| compound | symmetry | method | result |
|---|---|---|---|
| hexagonal Mg2IrGe | P63/mmc, No. 194 | r2SCAN meta-GGA | Fermi-level DOS projected onto Ir 5d orbitals (per eV per Ir atom) 0.34; Fermi-level DOS projected onto Ge 4s orbitals (per eV per Ge atom) 0.036; Fermi-level DOS projected onto Ge 4p orbitals (per eV per Ge atom) 0.34 |
| monoclinic C12H17NO4 | C2/c, No. 15 | r2SCAN+rVV10 | bulk elastic modulus 21 GPa |
| monoclinic K2HfBr6 | P21/c, No. 14 | r2SCAN+rVV10 | effective hole mass along a direction tilted 11° from the c axis 3.9 m0; mh* along b 5.9 m0; effective hole mass along a direction tilted 11° from the normal to the b–c plane 6.1 m0 |
| rhombohedral SrMg2Ga4Al | R-3m, No. 166 | r2SCAN meta-GGA | abs. cross section per particle volume (small sphere in water, 400–700 nm) 8.4 μm²/μm³; abs. cross section per particle volume (small sphere in water, 700–1350 nm) 2.1 μm²/μm³ |
| orthorhombic Ba2IrPdAl4 | Amm2, No. 38 | r2SCAN meta-GGA | elastic tensor component C44 14.0 GPa; elastic tensor component C55 22.7 GPa; elastic tensor component C66 55.4 GPa |
| monoclinic Sc2NiSi | P21/m, No. 11 | r2SCAN meta-GGA | bandwidth of hyperbolic dispersion 0.00 eV; mean ε2 over 800–2500 nm (interband only, no Drude term) 36 |
| rhombohedral Li3CrH6 | R-3c, No. 167 | r2SCAN meta-GGA | effective mass of electrons 2.00 m0 |
| orthorhombic Au4Zn3In | Pmma, No. 51 | r2SCAN meta-GGA | DOS at the Fermi level 0.22 per eV per atom |
| tetragonal EuThV2O8 | I-4m2, No. 119 | HSE06 hybrid DFT | calculated minimum direct band gap 0.55 eV |
| cubic NiCuGaAl | F-43m, No. 216 | r2SCAN meta-GGA | n(Ni 3d) per atom summed over filled states 9.0; occupied Ni 3d band center relative to the Fermi level -2.32 eV; n(Cu 3d) per atom summed over filled states 9.7; occupied Cu 3d band center relative to the Fermi level -4.31 eV; n(Ga 4s) per atom summed over filled states 1.1; occupied Ga 4s band center relative to the Fermi level -8.03 eV |
| tetragonal Y2MgRh5Ge2 | P4/mbm, No. 127 | r2SCAN meta-GGA | CIELAB lightness 79; colour parameter a* 0.00; b* (CIELAB color) 14; colour coordinate C* (CIELAB) 14 |
| tetragonal YZrAu4Zn2 | P4/mmm, No. 123 | r2SCAN meta-GGA | imaginary part of the interband dielectric function at 0.5 eV 91; imaginary part of the interband dielectric function at 0.75 eV 43; imaginary part of the interband dielectric function at 1 eV 27; imaginary part of the interband dielectric function at 1.25 eV 19; imaginary part of the interband dielectric function at 1.5 eV 15; imaginary part of the interband dielectric function at 2 eV 13 |
| triclinic C12H16O5 | P-1, No. 2 | r2SCAN with spin–orbit coupling | valence-band spin-splitting energy 0.00 meV; valence-band spin-splitting constant 0.00 eV Å; conduction band spin-splitting energy 0.00 meV; k-linear conduction-band spin-splitting coefficient 0.00 eV Å |
| monoclinic Cu2CdGeSe4 | Pc, No. 7 | r2SCAN meta-GGA | n(Ge 4p) per atom summed over filled states 2.2; n(Se 4p) per atom summed over filled states 4.7; centroid of the occupied Se 4p PDOS (E_VBM = 0) -3.67 eV |
| triclinic NiRh6Ir2 | P-1, No. 2 | r2SCAN meta-GGA | average volume per atom 13.6 Å^3/atom |
| rhombohedral Y2CoAl3 | R-3m, No. 166 | r2SCAN meta-GGA | d(log moment)/d(log volume) 1.24; bulk modulus of elasticity 85.9 GPa |
| tetragonal La2RhPt3P4 | P-4m2, No. 115 | r2SCAN meta-GGA | DOS at the Fermi level 0.34 per eV per atom |
| trigonal CeGdNi2As2 | P-3m1, No. 164 | r2SCAN meta-GGA | average volume per atom 19.0 Å^3/atom |
| tetragonal Ta2Ru3In | P4/mmm, No. 123 | r2SCAN meta-GGA | Bader volume averaged over Ta sites 13.1 Å^3; Bader volume averaged over Ru sites 18.0 Å^3; Bader volume averaged over In sites 15.7 Å^3 |
| orthorhombic DyPtGe2 | Immm, No. 71 | r2SCAN meta-GGA | elastic tensor component C44 73.6 GPa; elastic tensor component C55 40.0 GPa; elastic tensor component C66 57.9 GPa |
| KSbI4 | C2/m | r2SCAN+rVV10 | shear modulus μ 6.7 GPa; Young's modulus of elasticity 17.1 GPa; negative ratio of transverse to axial strain 0.27; D_calc 4.35 g cm⁻³; bulk modulus of elasticity 12.3 GPa; universal anisotropy 0.22 |
| rhombohedral Na2AgScCl6 | R3, No. 146 | r2SCAN+rVV10 | calculated minimum direct band gap 3.42 eV |
| tetragonal Cs2LiCuCl6 | I4/mmm, No. 139 | r2SCAN+rVV10 | n(Cs 5p) per atom summed over filled states 6.0; centroid of the occupied Cs 5p PDOS (E_VBM = 0) -5.73 eV; n(Cu 3d) per atom summed over filled states 9.3; centroid of the occupied Cu 3d PDOS (E_VBM = 0) -2.68 eV; n(Cl 3p) per atom summed over filled states 5.6; centroid of the occupied Cl 3p PDOS (E_VBM = 0) -1.35 eV |
| monoclinic Ba2B2O5 | P21/c, No. 14 | r2SCAN meta-GGA | bulk elastic modulus 66 GPa |